Calculated properties

[DFT-r2SCAN] La1 Ni2 Zn3 (P6/mmm): reflectance (450 nm) = 55 %, reflectance (550 nm) = 52 %, reflectance (633 nm) = 53 %, reflectance (650 nm) = 55 %
[DFT-r2SCAN] Mg2Pd5Te (Pbam): reflectance (450 nm) = 53 %, reflectance (550 nm) = 60 %, reflectance (633 nm) = 60 %, reflectance (650 nm) = 60 %